Simulation summary

* amorphous SiO2 with 4.1 OH per 100 Å² of surface, reaction [C6H5O]* + Ru(EtCp)2 → EtCp* + [C6H5O]Ru(EtCp) (Ru(EtCp)2 = bis(ethylcyclopentadienyl)ruthenium) at a full inhibitor layer of phenol (bound by phenol + OH* → C6H5O* + H2O; 4.1 per nm²), less one molecule per cell,, 1.45 nm² surface unit cell, gas-phase pressure of 10 Pa: transition-state theory on rev-vdW-DF2//r²SCAN+rVV10 (remark: not checked against measurements; from a constrained structure, not a true saddle; one patch of a glass that a learned potential made; the final products' energy is unknown; the slab has a lower form; with estimated vibrations) log10 of the net rate per site in s⁻¹ at 150 °C, ignoring competing reactions -50.1, log10 of the net rate per site in s⁻¹ at 250 °C, ignoring competing reactions -41.2, log10 of the net rate per site in s⁻¹ at 350 °C, ignoring competing reactions -35.1
* bare copper(110), reaction [C6H5N]H* + Hf(NMe2)4 → [C6H5N]Hf(NMe2)3* + HNMe2 (Hf(NMe2)4 = tetrakis(dimethylamido)hafnium) at a full inhibitor layer of aniline (bound by aniline → C6H6N* + ½ H2; 3.7 per nm²), supercell area of 1.08 nm²: optB88-vdW//r²SCAN+rVV10 (remark: not checked against measurements; a lower path may exist; an unconfirmed saddle) apparent barrier (transition state vs. separated reactants) 0.91 eV, transition-state energy relative to the adsorbed state 1.92 eV
* (2×1) oxygen-covered W(110) surface (½ ML in threefold sites), reaction [C6H6N]* + Hf(NMe2)4 → NMe2* + [C6H6N]Hf(NMe2)3 (Hf(NMe2)4 = tetrakis(dimethylamido)hafnium) at a full inhibitor layer of aniline (bound by aniline → C6H6N* + ½ H2; 3.5 per nm²), less one molecule per cell,, supercell area of 1.70 nm²: optB88-vdW//r²SCAN+rVV10 (remark: not checked against measurements; from a constrained structure, not a true saddle) apparent barrier (transition state vs. separated reactants) 0.81 eV, transition-state energy relative to the adsorbed state 2.13 eV
* bare TiN(100) surface, reaction [C6H6N]* + Si2Cl6 → Cl* + [C6H6N]Si(SiCl3)Cl2 at a full inhibitor layer of aniline (bound by aniline → C6H6N* + ½ H2; 4.5 per nm²), supercell area of 1.78 nm²: r²SCAN+rVV10 Bader atomic charge of the Ti atom taking part in the reaction, at the transition state 1.88 e, Bader atomic charge of the N atom taking part in the reaction, at the transition state -1.28 e, Bader atomic charge of the Si atom taking part in the reaction, at the transition state 2.21 e, Bader atomic charge of the Cl atom taking part in the reaction, at the transition state -0.76 e
* hydroxylated monoclinic HfO2(-111), with 2.3 terminal OH and 2.3 bridging OH per nm², full inhibitor layer of aniline (bound by aniline + OH* → C6H6N* + H2O), 1.31 nm² cell, 4.6 molecules per nm²: r²SCAN+rVV10 (remark: the full layer is unfavourable at 200 °C and 100 Pa) top of the occupied states of the slab on the absolute (vacuum) energy scale -4.83 eV, slab CBM vs. vacuum -1.79 eV
* (2×2)-O/Ru(0001) with 1/4 ML of O at hcp sites, reaction [C4H9S]* + HfCl4 → Cl* + [C4H9S]HfCl3 at a full inhibitor layer of butanethiol (bound by BuSH → C4H9S* + ½ H2; 5.7 per nm²), 1.76 nm² surface unit cell, gas-phase pressure of 10 Pa: transition-state theory on optB88-vdW//r²SCAN+rVV10 (remark: not checked against measurements; from a constrained structure, not a true saddle; the top may be a constrained point on the way into the layer; with estimated vibrations) log10 of the net rate per site in s⁻¹ at 150 °C, ignoring competing reactions -28.8, log10 of the net rate per site in s⁻¹ at 250 °C, ignoring competing reactions -23.4, log10 of the net rate per site in s⁻¹ at 350 °C, ignoring competing reactions -19.7
* amorphous Ta2O5 with 4.7 OH per nm² after the reaction O-H* + Mo(PhEt)2 → O-Mo(PhEt)(PhEt·H)*, reaction Mo(PhEt)(PhEt·H)* + H2 → MoH(PhEt)(PhEt·H)* + H* (with that H on an atom that held the fragment), supercell area of 1.27 nm²: optB88-vdW//r²SCAN+rVV10 (remark: not checked against measurements; a higher saddle may lie on the way; a lower path may exist; one patch of a glass that a learned potential made; the precursor's own reaction is doubtful; the reference surface isn't in its lowest form; the slab has a lower form; the surface rearranged as it relaxed) apparent barrier (transition state vs. separated reactants) 1.24 eV
* hydroxylated monoclinic ZrO2(-111), with 4.5 bridging OH per nm², carrying the product of O-H* + MoCp2H2 → O-MoH2(C5H5)* + CpH, reaction MoH2(C5H5)* + H2 → MoH3(C5H5)* + H* (with that H on an atom that held the fragment), 1.33 nm² surface unit cell, gas-phase pressure of 10 Pa: transition-state theory on optB88-vdW//r²SCAN+rVV10 (remark: not checked against measurements; a higher saddle may lie on the way; an unconfirmed saddle; from a constrained structure, not a true saddle; the product can fall back, so it assumes a further step that takes 1 s) log10 of the net rate per site in s⁻¹ at 150 °C, ignoring competing reactions -7.4, log10 of the net rate per site in s⁻¹ at 250 °C, ignoring competing reactions -8.0, log10 of the net rate per site in s⁻¹ at 350 °C, ignoring competing reactions -8.4, log10 of the net rate per site in s⁻¹ at 450 °C, ignoring competing reactions -8.6
* H-terminated Si0.5Ge0.5(100)-(2×1) (one H per dimer atom), reaction MoOCl4 → MoCl4* + O*, 1.22 nm² surface unit cell, gas-phase pressure of 10 Pa: transition-state theory on rev-vdW-DF2//r²SCAN+rVV10 (remark: this method missed its lab check on sticking probabilities; a higher saddle may lie on the way; one random arrangement of the alloy; other bonds change too; with estimated vibrations) log k_b (base 10, backward reaction, s⁻¹) at 250 °C 1.5
* amorphous MoO3 with 4.1 OH per nm² (a model of molybdenum's native oxide), reaction O-H* + Ru(PhEt)(Et-chd) → O-Ru(PhEt)(Et-chd·H)* (Ru(PhEt)(Et-chd) = (1-ethyl-1,4-cyclohexadiene)(ethylbenzene)ruthenium), 1.46 nm² cell: HSE06-D3(BJ)//r²SCAN+rVV10 (remark: r2SCAN+rVV10 missed its lab check on barriers; a lower path may exist; from a constrained structure, not a true saddle; one patch of a glass that a learned potential made) transition-state energy relative to the adsorbed state 2.26 eV, apparent barrier (transition state vs. separated reactants) 0.06 eV